Calculated properties

formula & space group & system & method & result \\
\hline
Cs2PbBr4 & C2/m, #12 & -2% equibiaxial strain in (010) & DFT-r2SCAN & lowest optical phonon frequency at Γ (imaginary shown as negative) 31.84 cm^-1; average electronic part of the relative permittivity 3.410; directionally averaged long-wavelength refractive index 1.847 \\
Au3Ag2In & P-6m2, #187 & shear strain of +1.5% between the [11-20] and [0001] directions & PET-OMAD-S (machine-learned potential) & lowest optical phonon frequency at Γ (imaginary shown as negative) 31.03 cm^-1 \\